RPBE//rev-vdW-DF2 gives HCOOH(ads) → CHOH(ads) + O(ads) on Mo(110) at an O precoverage of 6.2 nm⁻² (cell cross-section 1.12 nm^2) (remark: the layer rearranges into a higher form than its reference, and a lower one may exist; the barrier may be too high, as the path starts above the reactants' lowest state) a forward activation barrier from the adsorbed reactant of 0.28 eV.

rev-vdW-DF2 predicts that the BF(a) → B(a) + F(a) dissociation step on the Ru(0001) facet (remark: this method missed its lab check) has a forward activation barrier from the adsorbed reactant of 1.99 eV.